Simulation summary

Na adatom on Hf(0001) | DFT (PBEsol) | distance to the nearest Hf atom (at its lowest site): 3.41 Å | height above the clean surface's outermost atom (at its lowest site): 2.86 Å | magnitude of its Hirshfeld spin moment (at its lowest site): 0.00 μB